Simulation summary

Calculations on Fe2CuAl3 in P4/mmm (+1.5% uniaxial strain along [110]) with r2SCAN (remark: doubtful: the cells may be in different spin or electronic states, so their differences needn't come from the stated change) yield a D(E) averaged from about 0.2 eV below to about 0.2 eV above EF of 0.568 states/eV per atom, a spin polarisation in the vicinity of the Fermi level of -54.91 %, a highest spin magnetic moment among all atomic sites of 2.034 μ_B, an energy relative to the unstrained structure of 1.241 meV atom⁻¹ and a uniaxial tensile stress (negative in compression) of -6.555 GPa.

Calculations on AlK2O2F in P-3m1 (lattice parameters set to K2RhO2F values) with r2SCAN yield a lowest Γ-point phonon frequency excluding acoustic modes (imaginary reported as negative) of 87.10 cm-1.

With r2SCAN, we obtain for YFrSe2 in R-3m (-1.6% [11-20] uniaxial strain) an average volume per atom of 33.2 Å^3/atom.

With evGW0@r2SCAN, we obtain for periclase (MgO) (-1% [001] uniaxial strain) a calculated lowest direct bandgap of 8.236 eV. Experimentally, unstrained MgO (rocksalt, Fm-3m) has a band gap of 7.5 eV (direct).

Calculations on Hg3Cd3Se5Te in P3m1 (-1.5% biaxial (10-10) strain at constant perpendicular cell length) with PBEsol yield a lowest Γ-point phonon frequency excluding acoustic modes (imaginary reported as negative) of 14.20 cm-1.

With PET-OMat-S (machine-learned potential), we obtain for ZnAu4Ge2 in P4/mmm a bulk modulus B of 87 GPa.

With PET-OMAD-S (machine-learned potential), we obtain for CdBe4SSe4 in Imm2 a bulk modulus B of 71 GPa.

With PBEsol, we obtain for BiCa2Br in R-3m an average volume per atom of 31.7 Å^3/atom.